Calculated properties

Zr_Al at the (112)[1-10] symmetric tilt grain boundary in θ-CuAl2, solute coverage of one atom per 0.83 nm² by DFT (r2SCAN) (remark: not checked against measurements; the fracture surfaces are metastable) -> Δ(2γ_int) per solute atom in the Rice-Wang model, solute in the as-cleaved position (negative = embrittling) 1.81 eV, Δ(2γ_int), solute left at its as-cleaved site 0.35 J/m2, free surface segregation energy E_seg (bulk CuAl2 substitutional reference, solute not moved from its as-cleaved site, exothermic negative) 1.51 eV
Sc at the coincidence interface of Cu(111) with Ru(0001), one solute atom per 0.72 nm², matched at 13:12 surface cells, rotated by 16.1°, Ru strained by -2.7% and -2.7% by RPBE (remark: the same calculation in r2SCAN missed its lab check; an idealized interface, with no sites tried inside the Ru; the conductor would break within itself first) -> ΔW_sep per solute atom (Rice-Wang), solute on the Ru fracture surface, negative for embrittlement -0.15 eV
Ti-site Ni at the (131) twin boundary in the C54 phase of TiSi2, A = 0.73 nm² per solute, unit cell set with c > b > a by RPBE (remark: not checked against measurements) -> Rice-Wang ΔW_sep per solute, most favorable free-surface site on either side of the fracture (< 0 embrittling) -1.22 eV
Ge_Ru at the Σ3 (111)[1-10] STGB in CsCl-type RuAl, solute coverage of one atom per 0.62 nm² by RPBE (remark: not checked against measurements; may depend strongly on the coverage; the fracture surfaces are metastable) -> Rice-Wang ΔW_sep per solute, most favorable free-surface site on either side of the fracture (< 0 embrittling) -2.42 eV